Simulation summary

Formula	Symmetry	Functional	Result
TiOCl2	Imm2	r2SCAN+D4	minimum optical vibrational frequency 138 cm⁻¹; frequency of the highest optical mode at the Γ point (LO–TO splitting included) 944 cm⁻¹; combined spectral width of the hyperbolic regions 482 cm⁻¹; wavenumber of the lowest infrared-active vibration 162 cm⁻¹
AgInSn2S4	C2/m	r2SCAN+rVV10	minimum optical vibrational frequency 23 cm⁻¹; frequency of the highest optical mode at the Γ point (LO–TO splitting included) 301 cm⁻¹
Pb5I2F8	R3m, No. 160	r2SCAN+rVV10	minimum optical vibrational frequency -32 cm⁻¹; highest vibrational frequency 402 cm⁻¹
VO2(ClO2)	P21, No. 4	r2SCAN+rVV10	minimum optical vibrational frequency 86 cm⁻¹; frequency of the highest optical mode at the Γ point (LO–TO splitting included) 1041 cm⁻¹; combined spectral width of the hyperbolic regions 538 cm⁻¹; wavenumber of the lowest infrared-active vibration 86 cm⁻¹
KCuZrSe3	Cmcm, No. 63	r2SCAN+rVV10	minimum optical vibrational frequency 43 cm⁻¹; frequency of the highest optical mode at the Γ point (LO–TO splitting included) 251 cm⁻¹
KBiF4	P4/mmm, No. 123	r2SCAN+rVV10	minimum optical vibrational frequency 33 cm⁻¹; frequency of the highest optical mode at the Γ point (LO–TO splitting included) 388 cm⁻¹; combined spectral width of the hyperbolic regions 204 cm⁻¹; wavenumber of the lowest infrared-active vibration 33 cm⁻¹
KMgBr2Cl	Cmcm, No. 63	r2SCAN+rVV10	minimum optical vibrational frequency 60 cm⁻¹; frequency of the highest optical mode at the Γ point (LO–TO splitting included) 316 cm⁻¹; combined spectral width of the hyperbolic regions 167 cm⁻¹
TlTaOI4	C2, No. 5	r2SCAN+rVV10	minimum optical vibrational frequency 28 cm⁻¹; frequency of the highest optical mode at the Γ point (LO–TO splitting included) 614 cm⁻¹
HgO2	Pbca, No. 61	r2SCAN+D4	minimum optical vibrational frequency 6 cm⁻¹; frequency of the highest optical mode at the Γ point (LO–TO splitting included) 850 cm⁻¹; combined spectral width of the hyperbolic regions 148 cm⁻¹; wavenumber of the lowest infrared-active vibration 84 cm⁻¹
GaMoO4	C2/m, No. 12	r2SCAN+D4	minimum optical vibrational frequency 107 cm⁻¹; frequency of the highest optical mode at the Γ point (LO–TO splitting included) 854 cm⁻¹; combined spectral width of the hyperbolic regions 654 cm⁻¹
MoB2O6	Cm, No. 8	r2SCAN+rVV10	minimum optical vibrational frequency 119 cm⁻¹; frequency of the highest optical mode at the Γ point (LO–TO splitting included) 1489 cm⁻¹; combined spectral width of the hyperbolic regions 587 cm⁻¹
ordered SrI0.5Cl1.5	Pn-3m, No. 224	r2SCAN+rVV10	minimum optical vibrational frequency -37 cm⁻¹; highest vibrational frequency 205 cm⁻¹
NaTl3Se4	I422, No. 97	r2SCAN+rVV10	minimum optical vibrational frequency 23 cm⁻¹; frequency of the highest optical mode at the Γ point (LO–TO splitting included) 200 cm⁻¹; Na vibrational wavenumber (in phase with its own images) 81 cm⁻¹
ordered Cs0.4K1.6UO4	C2/m, No. 12	r2SCAN+rVV10	minimum optical vibrational frequency 30 cm⁻¹; frequency of the highest optical mode at the Γ point (LO–TO splitting included) 779 cm⁻¹; K vibrational wavenumber (in phase with its own images) 124 cm⁻¹
LiSCN	Pnma, No. 62	r2SCAN+rVV10	minimum optical vibrational frequency 63 cm⁻¹; frequency of the highest optical mode at the Γ point (LO–TO splitting included) 2136 cm⁻¹; combined spectral width of the hyperbolic regions 290 cm⁻¹; wavenumber of the lowest infrared-active vibration 190 cm⁻¹
CsTlTe2	I-4m2	r2SCAN+rVV10	minimum optical vibrational frequency 39 cm⁻¹; frequency of the highest optical mode at the Γ point (LO–TO splitting included) 149 cm⁻¹
KNiIn8	Fm-3m	r2SCAN meta-GGA	minimum optical vibrational frequency -23 cm⁻¹; highest Γ-point phonon frequency without LO–TO splitting 187 cm⁻¹
Bi2Se3	C2/m	r2SCAN+rVV10	minimum optical vibrational frequency 39 cm⁻¹; frequency of the highest optical mode at the Γ point (LO–TO splitting included) 174 cm⁻¹
α-V2O5	Pmmn, No. 59	r2SCAN+rVV10	minimum optical vibrational frequency 64 cm⁻¹; frequency of the highest optical mode at the Γ point (LO–TO splitting included) 1104 cm⁻¹
Cs2NaBiBr6	I4/m, No. 87	r2SCAN+rVV10	minimum optical vibrational frequency 22 cm⁻¹; highest vibrational frequency 202 cm⁻¹
NaLaSe2	R-3m, No. 166	r2SCAN+rVV10	minimum optical vibrational frequency 111 cm⁻¹; frequency of the highest optical mode at the Γ point (LO–TO splitting included) 218 cm⁻¹; Na vibrational wavenumber (in phase with its own images) 141 cm⁻¹
Pd3P2S8	P-3m1	r2SCAN+rVV10	minimum optical vibrational frequency 80 cm⁻¹; frequency of the highest optical mode at the Γ point (LO–TO splitting included) 749 cm⁻¹
Pb2PoTe	R-3m, No. 166	r2SCAN+rVV10	minimum optical vibrational frequency 27 cm⁻¹; frequency of the highest optical mode at the Γ point (LO–TO splitting included) 111 cm⁻¹
KTlSb2Te4	R-3m, No. 166	r2SCAN+rVV10	minimum optical vibrational frequency 30 cm⁻¹; frequency of the highest optical mode at the Γ point (LO–TO splitting included) 165 cm⁻¹
ScTaS4	P2/c, No. 13	r2SCAN+rVV10	minimum optical vibrational frequency 31 cm⁻¹; frequency of the highest optical mode at the Γ point (LO–TO splitting included) 390 cm⁻¹
K3AgF4	Pm-3m, No. 221	r2SCAN meta-GGA	minimum optical vibrational frequency 38 cm⁻¹; width of the range with a negative dielectric constant within the 30–330 cm⁻¹ window 169 cm⁻¹
Li2TeCl6	P42/mnm, No. 136	r2SCAN+rVV10	minimum optical vibrational frequency -27 cm⁻¹
NaTlAl2Te4	I422, No. 97	r2SCAN+rVV10	minimum optical vibrational frequency 32 cm⁻¹; frequency of the highest optical mode at the Γ point (LO–TO splitting included) 343 cm⁻¹; Na vibrational wavenumber (in phase with its own images) 83 cm⁻¹
YFe2Al10	Cmcm, No. 63	r2SCAN meta-GGA	minimum optical vibrational frequency 107 cm⁻¹; highest Γ-point phonon frequency without LO–TO splitting 433 cm⁻¹; RMS phonon frequency 270 cm⁻¹
BaZnB2O5	C2, No. 5	r2SCAN+rVV10	minimum optical vibrational frequency 101 cm⁻¹; frequency of the highest optical mode at the Γ point (LO–TO splitting included) 1475 cm⁻¹; combined spectral width of the hyperbolic regions 527 cm⁻¹
Al(N3)Cl2	P-1, No. 2	r2SCAN+rVV10	minimum optical vibrational frequency 101 cm⁻¹; frequency of the highest optical mode at the Γ point (LO–TO splitting included) 2383 cm⁻¹; combined spectral width of the hyperbolic regions 412 cm⁻¹; wavenumber of the lowest infrared-active vibration 196 cm⁻¹
Ge3Br2Cl4	P-1, No. 2	r2SCAN+rVV10	minimum optical vibrational frequency 24 cm⁻¹; frequency of the highest optical mode at the Γ point (LO–TO splitting included) 291 cm⁻¹